{"compound": "monoclinic HfO2", "space_group": "P21/c, monoclinic", "system": "(H_{i} + C_{O}) complex, on the O site with 3 Hf neighbours at a mean 2.08 Å, net spin 0 μB at charge +1 and 1 μB at charge 0", "method": "HSE", "remark": "it has rearranged away from the named sites; a lower electronic state was found; one charge is never the lowest (negative U); the host also self-traps holes; such energies were too low in their lab check", "vertical emission energy for radiative hole capture at charge state 0 [eV]": 0.81}